First-principles data

PBE0-D3(BJ)//ωB97X-D3(BJ) run on gas-phase dissociation Ru(CO)2(PMe3) → Ru(CO)(PMe3) + CO (remark: not checked against measurements; a ground state's spin is unsure) finished: bond cleavage energy at 0 K = 2.04 eV
CCSD(T)//ωB97X-D3(BJ) run on gas-phase dissociation SeH(OtBu) → Se(OtBu) + H (remark: not checked against measurements) finished: bond cleavage energy at 0 K = 2.94 eV
B2GP-PLYP-D3(BJ)//ωB97X-D3(BJ) run on the gas-phase dissociation IrOCl → IrO + Cl (remark: not checked against measurements; a ground state's spin is unsure) finished: bond cleavage energy at 0 K = 4.26 eV
r2SCAN-D4//ωB97X-D3(BJ) run on the gas-phase dissociation GaMe2(NMe3) → GaMe(NMe3) + CH3 (remark: not checked against measurements) finished: bond cleavage energy at 0 K = 1.69 eV
ωB97M-V//ωB97X-D3(BJ) run on gas-phase dissociation InCl2(NEt2) → InCl(NEt2) + Cl (remark: not checked against measurements) finished: bond cleavage energy at 0 K = 3.72 eV
ωB97M-V//ωB97X-D3(BJ) run on gas-phase dissociation Bi(NMe2)2 → Bi(NMe2) + NMe2 (remark: not checked against measurements; a ground state's spin is unsure) finished: bond cleavage energy at 0 K = 1.44 eV
B2GP-PLYP-D3(BJ)//ωB97X-D3(BJ) run on splitting of a free IrCl2Br2 molecule into neutral IrCl2Br and Br fragments (remark: not checked against measurements; a ground state's spin is unsure) finished: bond cleavage energy at 0 K = 1.90 eV
r2SCAN-D4//ωB97X-D3(BJ) run on splitting of a free RuOF molecule into neutral RuF and O fragments (remark: not checked against measurements; a ground state's spin is unsure) finished: bond cleavage energy at 0 K = 5.36 eV
r2SCAN-D4//ωB97X-D3(BJ) run on gas-phase dissociation GaH(NMe2)2 → Ga(NMe2)2 + H (remark: not checked against measurements) finished: bond cleavage energy at 0 K = 3.34 eV
ωB97M-V//ωB97X-D3(BJ) run on cleavage of the Fe(C4H6)(CO)–CO bond in gas-phase Fe(C4H6)(CO)2, ligand: butadiene (remark: not checked against measurements; a ground state's spin is unsure; spin-contaminated) finished: bond cleavage energy at 0 K = 1.07 eV
ωB97M-V//ωB97X-D3(BJ) run on gas-phase dissociation InMe(NiPr2) → InMe + NiPr2 (remark: not checked against measurements) finished: bond cleavage energy at 0 K = 1.03 eV
B2GP-PLYP-D3(BJ)//ωB97X-D3(BJ) run on gas-phase dissociation AlMeF2 → AlMeF + F (remark: not checked against measurements) finished: bond cleavage energy at 0 K = 6.77 eV
B2GP-PLYP-D3(BJ)//ωB97X-D3(BJ) run on the gas-phase dissociation Ti(NCO)4 → Ti(NCO)3 + NCO (remark: not checked against measurements) finished: bond cleavage energy at 0 K = 4.38 eV
CCSD(T)//ωB97X-D3(BJ) run on the gas-phase dissociation SiMe(CF3) → Si(CF3) + CH3 (remark: not checked against measurements) finished: bond cleavage energy at 0 K = 3.26 eV
B2GP-PLYP-D3(BJ)//ωB97X-D3(BJ) run on loss of one Sb atom from Sb(OH) to give OH in the gas phase (remark: not checked against measurements) finished: bond cleavage energy at 0 K = 3.03 eV
CCSD(T)//ωB97X-D3(BJ) run on the gas-phase dissociation SiH3(SMe) → SiH3 + SMe (remark: not checked against measurements) finished: bond cleavage energy at 0 K = 3.56 eV